4H-SiC, W dopant on a C site, 4H, hexagonal C site, q=+3, 1 unpaired e⁻, W in a vacancy–interstitial-like position, free-carrier scattering neglected, orientation average by HSE06 (partly with r2SCAN force constants) + T-matrix and Boltzmann transport (remark: the same calculation in r2SCAN missed its lab check on dopants that give free carriers; the defect's scattering is probably a little low; leaves out scattering by the defect's spin or reorientation; from a small supercell, whose images affect the defect strongly) → threshold defect concentration (10% decrease in lattice thermal conductivity κ_lat, 300 K) 6e+17 cm⁻³, threshold defect concentration (50% decrease in lattice thermal conductivity κ_lat, 300 K) 1.1e+19 cm⁻³
zinc-blende BAs, Na dopant on a B site, q = -2, off-site relaxation to a geometry resembling Na_i + neighboring vacancy, w/o free-carrier scattering by HSE06 (partly with r2SCAN force constants) + T-matrix and Boltzmann transport (remark: the same calculation in r2SCAN missed its lab check on dopants that give free carriers; from a small supercell, whose images affect the defect strongly; rough, as a distortion around the defect is nearly unstable) → threshold defect concentration (10% decrease in lattice thermal conductivity κ_lat, 300 K) 2.5e+17 cm⁻³, threshold defect concentration (50% decrease in lattice thermal conductivity κ_lat, 300 K) 2.5e+18 cm⁻³